Computed values

crystal, space group, case, theory, remark, "transverse orbital magnetoresistance Δρ/ρ (averaged over three axes, with field times mean free path at 100 T nm) [%]", "transverse orbital magnetoresistance Δρ/ρ (averaged over three axes, with field times mean free path at 1000 T nm) [%]", "longitudinal orbital magnetoresistance Δρ/ρ (averaged over three axes, with field times mean free path at 100 T nm) [%]", "longitudinal orbital magnetoresistance Δρ/ρ (averaged over three axes, with field times mean free path at 1000 T nm) [%]"
Mg3Pd, P63/mmc, r2SCAN structure, LAK + Boltzmann transport with a constant mean free path, not checked against measurements, 2.9, 46, 1.7, 25
cubic Nb₃Sb, Pm3̄n, structure optimized with r2SCAN, LAK + Boltzmann transport with a constant mean free path, not checked against measurements, 6.0, 110, 1.9, 22